* TaC (#225), S at a vacancy trap on the Ta sublattice, S next to 5 Ta and 6 C, host C displaced off the lattice sites: r2SCAN energy quantum of the softest of the three localised sulfur vibrations with the host held fixed 35 meV, second-lowest of the three local vibrational mode energies of S (host atoms fixed) 52 meV, ħω_max of the three S modes (fixed host) 53 meV
* IrO$_2$ (#136), interstitial sulfur atom, most stable site, S takes a site of O and pushes that atom out, S next to 1 O, host O displaced off the lattice sites: r2SCAN energy quantum of the softest of the three localised sulfur vibrations with the host held fixed 63 meV, second-lowest of the three local vibrational mode energies of S (host atoms fixed) 66 meV, ħω_max of the three S modes (fixed host) 75 meV